Computed values

OFR2 run on Ba2As [I4/mmm], substitutional P impurity at the As site, sublattice concentration 1/10 (remark: doubtful: it includes the strain energy of another functional's geometry) finished: substitutional energy = 0.30 eV
DFT-LDA run on ZrIBr2 [Cmcm], substitutional Se impurity at the Br site, sublattice concentration 1/16 (remark: doubtful: it includes the strain energy of another functional's geometry) finished: substitutional energy = 0.62 eV
r²SCAN+SOC run on Ni3Sn [I4/mmm], substitutional Bi impurity at the Sn site, sublattice concentration 1/8 finished: substitutional energy = 1.57 eV
r²SCAN+SOC run on ordered PbS0.25Se0.75 [P-1], substitutional Te impurity at the S site, sublattice concentration 1/4 (remark: doubtful: it includes the strain energy of another functional's geometry) finished: substitutional energy = 0.45 eV
OFR2 run on Co3Cu3S8 [R-3m], substitutional Fe impurity at the Cu site (6-fold site), sublattice concentration 1/6 (remark: doubtful: it includes the strain energy of another functional's geometry) finished: substitutional energy = -1.17 eV
DFT-LDA run on Ga4GeSb2Te [I-42m], substitutional P impurity at the Sb site, sublattice concentration 1/10 (remark: doubtful: it includes the strain energy of another functional's geometry) finished: substitutional energy = -0.34 eV
HSE run on La5AlSe8 [I-4], substitutional P impurity at the Se site (site 1 of 2), sublattice concentration 1/16 (remark: doubtful) finished: substitutional energy = 1.38 eV
vdW-DF-cx run on YPdZn [P31m], substitutional Au impurity at the Zn site, sublattice concentration 1/9 (remark: doubtful: it includes the strain energy of another functional's geometry) finished: substitutional energy = -0.40 eV
rev-vdW-DF2 run on Ti3Ni2Au3 [P-62m], substitutional Pt impurity at the Au site, sublattice concentration 1/9 (remark: doubtful: it includes the strain energy of another functional's geometry) finished: substitutional energy = -0.80 eV
HSE run on Ca3Ag8 [Im-3m], substitutional Au impurity at the Ag site (6-fold site), sublattice concentration 1/32 finished: substitutional energy = -0.55 eV
HSE run on ordered Sc0.5In0.25Al0.25N [Cmmm], substitutional Ca impurity at the Sc site, sublattice concentration 1/8 finished: substitutional energy = 4.64 eV
MACE-MPA-0 (machine-learned potential) run on Mg2LaSi2 [P4/mmm], substitutional Pb impurity at the Si site, sublattice concentration 1/16 finished: substitutional energy = 1.16 eV
r²SCAN+SOC run on MgZn7Se2Te6 [Cm], Cu substituting for Zn (site 6 of 7), 1 in 14 (remark: doubtful: it includes the strain energy of another functional's geometry) finished: substitutional energy = 1.38 eV
GGA-PBEsol run on Ag2Te2S [P-1], substitutional Bi impurity at the Te site (next to 3 Ag and 1 Te), sublattice concentration 1/12 finished: substitutional energy = 0.24 eV
HSE run on GeBi4Te7 [P-3m1], substitutional Se impurity at the Te site (site 3 of 4), sublattice concentration 1/21 (remark: doubtful: it includes the strain energy of another functional's geometry) finished: substitutional energy = -0.13 eV
rVV10 run on TiSe2 [C2/m], substitutional Nb impurity at the Ti site, sublattice concentration 1/12 finished: substitutional energy = 0.95 eV
GGA-PBEsol run on ZnGeO3 ilmenite, substitutional Ni impurity at the Zn site, sublattice concentration 1/8 finished: substitutional energy = 1.83 eV
rev-vdW-DF2 run on ZrSSe [Pm], Ta substituting for Zr (next to 4 S and 2 Se), 1 in 8 (remark: doubtful: it includes the strain energy of another functional's geometry) finished: substitutional energy = 1.99 eV
r²SCAN+SOC run on TaNb2AlB8 [P6/mmm], substitutional S impurity at the B site (site 2 of 2), sublattice concentration 1/32 finished: substitutional energy = 4.11 eV
r²SCAN+rVV10 run on Sr3Ni4Cu4 [I-42m], substitutional Y impurity at the Sr site, sublattice concentration 1/9 finished: substitutional energy = -0.66 eV
r²SCAN run on Ti2Sn [Cmcm], substitutional Sb impurity at the Sn site, sublattice concentration 1/12 finished: substitutional energy = -0.39 eV
GGA-PBEsol run on Ta2Nb4As3P3 [P1], Zr substituting for Nb (site 3 of 4), 1 in 16 (remark: doubtful: it relaxed to a cell whose proportions differ from the given one's by over 8%) finished: substitutional energy = -0.45 eV
MACE-MPA-0 (machine-learned potential) run on Mo6PtNi [P4/mmm], substitutional Nb impurity at the Mo site (next to 8 Mo and 4 Ni), sublattice concentration 1/24 finished: substitutional energy = -0.13 eV
GGA-PBEsol run on La2Rh3Ni [R-3m], substitutional Au impurity at the Rh site, sublattice concentration 1/12 finished: substitutional energy = 0.00 eV